DFT results

La₄N₂S₃ in C2/c (evaluated at temperature T = 300 K) was studied in r²SCAN, where its phonon frequency at 50% of cumulative κ_lat (grain size 100 nm) equals 51 cm-1 and its phonon frequency at 90% of cumulative κ_lat (grain size 100 nm) equals 342 cm-1.
BaSrMgSb2 in Cmc21 (at 600 K) was studied in r²SCAN+rVV10, where its phonon frequency at 50% of cumulative κ_lat (grain size 100 nm) equals 43 cm-1 and its phonon frequency at 90% of cumulative κ_lat (grain size 100 nm) equals 92 cm-1.
Within r²SCAN+U, Ni₂CuTeO₆ in P1 (evaluated at temperature T = 300 K) is found to have a phonon frequency at 50% of cumulative κ_lat (grain size 100 nm) of 88 cm-1 and a phonon frequency at 90% of cumulative κ_lat (grain size 100 nm) of 182 cm-1.
Within r²SCAN, Al₂CuAsSe₂ in I4̄m2 (evaluated at temperature T = 300 K) is found to have a phonon frequency at 50% of cumulative κ_lat (grain size 100 nm) of 73 cm-1 and a phonon frequency at 90% of cumulative κ_lat (grain size 100 nm) of 148 cm-1.